First-principles data

Q: What does r2SCAN+U+rVV10 give for Mn$_{2}$Si$_{4}$O$_{11}$ (P-1)?
A: The maximum local magnetic moment is 2.96 Bohr magnetons, the magnetization is 0.00 T and the energy of the lowest non-ferromagnetic order relative to the ferromagnetic state is -97 meV per magnetic atom.